Computed values

At the GGA-PBEsol level, a neutral H interstitial in Ca4NBiSe in Cmcm (28-atom cell, from the pure elements) shows a formation energy E_f of 0.54 eV.

According to r²SCAN, the (010) surface of SrAuGa2Sn in Imm2, no. 44 (slab thickness = 9.3 Å) (remark: doubtful) has a mean density of states in a window of roughly ±0.2 eV centred on E_F of 0.426 states/eV per atom.

According to r2SCAN+D3(BJ), TaW2S3Se3 in Cm, no. 8 has an a of 17.13 Å, a lattice constant b of 3.293 Å, a c-axis lattice parameter of 6.501 Å, a mass density of 8.350 g/cc, a mean nearest-neighbor separation of 2.452 Å and an interaxial angle β in the conventional cell of 107.1 deg.

According to GGA-PBEsol, the (110) surface of Heusler MnCu2In (slab thickness = 6.5 Å) has a magnetization M of 0.96 Bohr magnetons per atom.

In the lab, undoped CuGaTe2 (chalcopyrite, I-42d) shows a band gap of 1.23 eV. At the r2SCANh level, a Li_Cu center in chalcopyrite CuGaTe2 (1-in-8 replacement) shows a calculated largest eigenvalue gap in the neighborhood of the Fermi level of 1.445 eV and a calculated occupied-unoccupied gap of 1.445 eV.

At the r²SCAN level, a neutral Ru-on-Ni antisite in RuNiGaAl in Pmmm (32-atom cell) shows an average outward displacement of the defect's nearest neighbors of -0.005 Å and a displacement d_max of the most displaced host atom of 0.065 Å.

According to DFT-LDA, the (110) surface of ordered InGa0.5Al0.5Se3 in C2/c, no. 15 (slab thickness = 8.7 Å) has an ionisation energy of 6.04 eV.

At the BEEF-vdW level, Sc2Te3 in Immm (remark: doubtful: the gap is so narrow that the bands may be crossed or inverted) shows a calculated minimum direct energy gap of 0.600 eV.

According to GGA-PBEsol, BaPb2Sc4O9 in R-3m has a ΔH_f of -2.88 eV per atom.

At the GGA-PBEsol level, the (010) surface of La5PAs4 in Immm (9.1 Å film) shows a workfunction of 3.70 eV.

At the HSE level, a Sr_Ca center in davemaoite (CaSiO3) in Pm-3m, no. 221 (x_Sr = 25%) shows a calculated largest eigenvalue gap in the neighborhood of the Fermi level of 5.627 eV and a calculated occupied-unoccupied gap of 5.627 eV.

At the HSE level, Ba2ThCu2S5 in C2/m shows a smallest interatomic separation of 2.319 Å.